Computed values

hydroxylated monoclinic HfO2(-111), with 2.3 terminal OH and 2.3 bridging OH per nm², F atom (bonded to Si, and to Hf of the surface) of intact adsorbed SiMe3F, coverage 0.76 per nm² by r2SCAN ΔSCF on r2SCAN+rVV10 geometries (remark: not checked against measurements; at best metastable, as a reacted form is lower) -> core-level F 1s binding-energy shift (relative to F bonded to Si in gaseous SiMe3F) 0.37 eV, initial-state part of the F 1s shift (relative to F bonded to Si in gaseous SiMe3F) 1.94 eV, final-state (screening) part of the F 1s shift (relative to F bonded to Si in gaseous SiMe3F) -1.57 eV